Simulation summary

PBEsol run on orthorhombic PbCsCl₃ in Pnma, lattice parameters set to CsPbBr₃ values finished: avg. NN distance rNN = 2.994 Å, first-shell ⟨d⟩ at the Cl site = 2.931 Å